Formula	Space group	Method	ΔE$_{mix}$ vs. I$\bar{4}$ Cu$_{2}$ZnSnS$_{4}$ and I$\bar{4}$ Cu$_{2}$CdSnS$_{4}$ [meV atom⁻¹]
monoclinic Cu$_{4}$ZnCdSn$_{2}$S$_{8}$	C2	DFT-HSE06	3.688